First-principles data

(001)-oriented Ge<sub>3</sub>P<sub>4</sub> surface (I-42m) / DFT (r2SCAN) / specific surface energy: 0.5 J/m2